Computed values

ZnTe (zinc telluride), Ga atom occupying a Zn lattice site, charge +1 | PBEsol | isotropic on-site force constant of Ga 7.5 eV/Å²
rutile tin dioxide (#136), Ga atom occupying a Sn lattice site, charge +1 | HSE06 | smallest eigenvalue of the on-site force-constant matrix of Ga 10.0 eV/Å² | on-site force constant of Ga along the intermediate principal axis 21.4 eV/Å² | on-site IFC of Ga (stiffest axis) 22.9 eV/Å²